Crystal  Symmetry  Case  lab value  Method  Remark  Result
triclinic La2W2O9  P-1  scandium on the tungsten site (5-fold site), substituted fraction x = 1/4  -  optB86b-vdW  -  theoretical widest DOS gap near the Fermi level E_F 2.583 eV; theoretical occupied-unoccupied gap 0.340 eV
monoclinic Cs2Pb2STe2  C2/m  neutral lead on the sulfur site, vs. pure elements, 28 atoms/cell  -  r²SCAN+rVV10  doubtful: it relaxed to a cell whose proportions differ from the given one's by over 8%  formation energy 3.29 eV
monoclinic Au3InAl  P21/m  (010) facet, t_film = 6.4 Å  -  r2SCAN meta-GGA  -  E_vac − E_F 4.49 eV
LaYAgCu  -  (110) thin film, thickness: approx. 8 Å  -  HSE06 hybrid DFT  -  E_vac − E_F 3.07 eV
trigonal SrAlSiH  P3m1  -  -  r²SCAN+D3(BJ)  -  ΔE_f -0.54 eV atom⁻¹
tetragonal PtCu4  I4/mmm  -  -  DFT (PBEsol)  -  ΔE_f -0.05 eV atom⁻¹
PtPdNi2  -  (11-20) thin film, thickness: approx. 8 Å  -  DFT (PBEsol)  -  magnetic moment 0.57 μB/atom
trigonal Mg2Al2S2Se3  P-3m1  2D sheet, 1 layer thick  -  r²SCAN+D3(BJ)  -  IP 5.05 eV
rhombohedral V3N2  R-3c  neutral nitrogen interstitial, 40-atom simulation cell  -  r2SCAN meta-GGA  -  density of electronic states g(E) within roughly 0.4 eV on either side of the Fermi level 0.671 states/eV per atom
ferroelectric KH2PO4  -  silicon on the phosphorus site, substituted fraction x = 1/4  undoped KH2PO4 (I-42d): band gap = 6.95 eV (298 K)  HSE06 hybrid DFT  -  theoretical widest DOS gap near the Fermi level E_F 4.699 eV; theoretical occupied-unoccupied gap 2.174 eV; total spin moment per cell 1 Bohr magnetons; maximum site-projected spin moment 0.405 Bohr magnetons
LiNbO3-type LiUO3  -  lead on the lithium site, substituted fraction x = 1/8  -  DFT (PBEsol)  -  lattice constant a 5.536 Å; unit-cell parameter c 14.89 Å; average bond length at the dopant site (3 nearest neighbors) 2.370 Å; change in average atomic volume 4.753 %
D019 Ti3In  P63/mmc  gallium on the indium site, substituted fraction x = 1/6  -  r²SCAN+D3(BJ)  -  substitution energy -0.57 eV
tetragonal FePt4Zn  P4/mmm  (110) facet, t_film = 7.7 Å  -  PBEsol+DMFT  -  largest paramagnetic-state d-shell local moment at long times 2.985 Bohr magnetons; maximum instantaneous local moment of a d shell 3.120 Bohr magnetons
tetragonal MgIn9Ga2  P4/mmm  neutral indium vacancy (site 3 of 4), vs. pure elements, 24 atoms/cell  -  HSE06 hybrid DFT  doubtful: it includes the strain energy of another functional's geometry  formation energy 0.48 eV
orthorhombic Ti2Ta2Zn  Fmmm  (001) facet, t_film = 11.0 Å  -  DFT (PBEsol)  -  density of electronic states g(E) within roughly 0.2 eV on either side of the Fermi level 1.165 states/eV per atom
tetragonal Fe3S  I-4  (100) facet, t_film = 8.9 Å  -  HSE06 hybrid DFT  -  density of electronic states g(E) within roughly 0.2 eV on either side of the Fermi level 0.203 states/eV per atom; spin polarization around the Fermi energy -68.96 %; maximum site-projected spin moment 3.073 Bohr magnetons
cubic TiPdNiAl  F-43m  -  -  rev-vdW-DF2  -  density of electronic states g(E) within roughly 0.2 eV on either side of the Fermi level 0.872 states/eV per atom; mean magnitude of the group velocity on the Fermi surface 3.052 10⁵ m/s
orthorhombic Hf3Se  Cmcm  tin on the hafnium site (15-fold site), substituted fraction x = 1/18  -  TM  doubtful: it includes the strain energy of another functional's geometry  substitution energy 0.53 eV
hexagonal HfNbN2  P-6m2  neutral nitrogen vacancy (next to 3 Hf and 3 Nb), 48-atom simulation cell  -  r2SCAN meta-GGA  -  mean radial displacement of the defect's first coordination shell (positive outward) -0.002 Å; largest atomic shift in the host crystal 0.053 Å
hexagonal AuZn5  P-62m  -  -  r2SCAN meta-GGA  -  density of electronic states g(E) within roughly 0.4 eV on either side of the Fermi level 0.167 states/eV per atom
hexagonal Hf3PtCu2Zn3  P-62m  (10-10) facet, t_film = 17.7 Å  -  HSE06 hybrid DFT  -  E_vac − E_F 3.85 eV
tetragonal Ta3V4Sn  P4/mmm  neutral tin on the vanadium site, vs. pure elements, 32 atoms/cell  -  r2SCAN meta-GGA  -  formation energy 1.08 eV
monoclinic Sc5Ga2N7  C2/m  -  -  r2SCAN meta-GGA  -  theoretical E_g 1.10 eV
orthorhombic Ti6Co5Cu  Immm  (001) facet, t_film = 18.8 Å  -  DFT (PBEsol)  -  magnetic moment 0.13 μB/atom